{"formula": "amorphous indium gallium oxide with an atomic In:Ga ratio of 2:1", "case": "O atom (neighbours Ga at 1.82 Å (which has 4 O), In at 2.06 Å (6 O), In at 2.06 Å (6 O)), defect-free, melt-quenched sample 7, broadened by 1 eV, energy scale aligned to the experimental peak of ZnO", "xc": "r2SCAN with half a core hole", "remark": "not checked against measurements; a learned potential made the glass", "O K-edge σ_abs at peak 1 of 4 [Mb]": 0.75, "maximum cross-section σ_max of O K-edge absorption peak 2 of 4 [Mb]": 0.71, "O K-edge XAS peak height (absolute cross section, 3rd of 4 peaks) [Mb]": 0.90, "O K-edge NEXAFS peak height (absolute cross section, 4th of 4 peaks) [Mb]": 0.52}